Computed values

Si [Fd3̄m], positive (interstitial-type) Frank partial with an O interstitial, Burgers vector 1/3⟨111⟩, line along ⟨110⟩, fault plane (111), core structure: 5/7 ring, with every atom fourfold, one defect per 15.4 Å of line
functional: r2SCAN
d_min(O–X) in bulk, X = any neighboring atom, charge state 0: 1.61 Å
Löwdin charge of O in the bulk, charge state 0: -0.81 e
relaxation volume in the bulk, charge state 0: 12.3 Å3